{"formula": "Be2Al2CSeS2", "sg": "P-4m2, #115", "xc": "r2SCAN", "calculated energy gap [eV]": 1.7}
{"formula": "Rb8In27Sb19", "sg": "P-4, #81", "xc": "HSE06", "calculated energy gap [eV]": 0.5}